formula  space group  theory  result
AgRhSnS4  Imma  r²SCAN  silver electric field gradient (Vzz) 4.02 ×10²¹ V/m²; Ag quadrupolar asymmetry parameter ηQ 0.64; rhodium electric field gradient (Vzz) 1.54 ×10²¹ V/m²; Rh quadrupolar asymmetry parameter ηQ 0.52; tin electric field gradient (Vzz) -7.32 ×10²¹ V/m²; Sn quadrupolar asymmetry parameter ηQ 0.37
CaLaRh4Ge4  P4/mmm  r²SCAN  calcium electric field gradient (Vzz) -1.73 ×10²¹ V/m²; Ca quadrupolar asymmetry parameter ηQ 0.00; magnitude of CQ(Ca) 1.70 MHz; highest-frequency Ca NQR line 0.365 MHz; lanthanum electric field gradient (Vzz) -7.92 ×10²¹ V/m²; La quadrupolar asymmetry parameter ηQ 0.00
CsF5  P6_3/mmc  r²SCAN  cesium electric field gradient (Vzz) -3.31 ×10²¹ V/m²; Cs quadrupolar asymmetry parameter ηQ 0.00; magnitude of CQ(Cs) 0.275 MHz; highest-frequency Cs NQR line 0.059 MHz
Ag2PbMgF6  P2_1/c  r²SCAN  silver electric field gradient (Vzz) -4.24 ×10²¹ V/m²; Ag quadrupolar asymmetry parameter ηQ 0.74; lead electric field gradient (Vzz) 6.05 ×10²¹ V/m²; Pb quadrupolar asymmetry parameter ηQ 0.28; magnesium electric field gradient (Vzz) 0.34 ×10²¹ V/m²; Mg quadrupolar asymmetry parameter ηQ 0.81